Simulation summary

Crystal & Symmetry & Method & Density of states N(E) averaged over approximately E$_{F}$ ± 0.4 eV [states/eV per atom] & Degree of spin polarisation around E$_{F}$ [%] & Maximum spin magnetic moment on a single atom [Bohr magnetons] \\
\hline
lanthanum gadolinium boride LaGdB$_{12}$ & Fm$\bar{3}$m, no. 225 & GGA-PBEsol & 0.364 & -68.57 & 6.620 \\